First-principles data

[r2SCAN+rVV10] TiN/o-Hf0.5Zr0.5O2/TiN stack in short circuit ((001)-oriented Pca2_1 film, Ti-terminated (111) electrodes), 8 cation planes thick, ordered alloy, rock-salt TiN strained to fit the film, single domain, polarization counted from cubic fluorite, with Ga in place of all the outermost cations and 1/2 O removed for each outermost cation at its top interface, polarized toward the top interface (remark: not checked against measurements; an interface reacted; the reference film became distorted at an interface): shift of the top interface's electron barrier from the stoichiometric interface's = 1.21 eV